crystal  symmetry  system  measured  theory  remark  highest phonon wavenumber at q = 0 (without LO–TO splitting) [cm-1]
ordered Ge₀.₇₅Si₀.₂₅  P-3m1, No. 164  -0.8% [0001] uniaxial strain  -  GFN1-xTB (tight binding)  without LO-TO splitting  324
ordered YSc₂.₅Al₀.₅N₄  P4/mmm, No. 123  -  -  DFT-PBEsol  without LO-TO splitting  640
WC-type niobium(III) nitride  -  (0001) in-plane biaxial strain of +2.25%, no out-of-plane cell relaxation  -  DFT (LDA)  without LO-TO splitting  526
ZnGeCSe  I2₁2₁2₁, No. 24  -  -  SevenNet-l3i5 (machine-learned potential)  without LO-TO splitting  600
Ba₂TiSnO₆  Fm-3m, No. 225  at 2 GPa  -  PET-OMat-S (machine-learned potential)  without LO-TO splitting  725
CoBrCl  -  sheet, +0.5% biaxial strain in its plane  -  DFT-PBEsol  without LO-TO splitting  246
LuAlO₃ (lutetium orthoaluminate)  R-3c, No. 167  -  -  MACE-MPA-0 (machine-learned potential)  without LO-TO splitting  754
InGaN2  P-4m2  -3% biaxial strain in the (001) plane  -  GFN1-xTB (tight binding)  without LO-TO splitting  456
rhombohedral stannous telluride  -  -  SnTe (rock salt, Fm-3m): zone-centre TO phonon 3.2 meV (4 K)  DFT-PBEsol  without LO-TO splitting  32
ordered In₀.₅Ga₀.₅S  P-6m2, No. 187  -  -  vdW-DF-cx  without LO-TO splitting  341
MnFe₂PdNi₈  P4mm, No. 99  -  -  PET-OMat-S (machine-learned potential)  without LO-TO splitting  277
Y₂CH₂  I-4m2, No. 119  -  -  DFT-r2SCAN  without LO-TO splitting  1528
Al₆P₅As  Cm, No. 8  -  -  GFN1-xTB (tight binding)  without LO-TO splitting  404
Cs₂PdBr₃Cl  Amm2, No. 38  -  -  optB88-vdW  without LO-TO splitting  282
wolframite-type GaTaO4  P2/c  -  -  MACE-MPA-0 (machine-learned potential)  without LO-TO splitting  796
omega-phase zirconium  -  -  -  DFT-PBEsol  without LO-TO splitting  152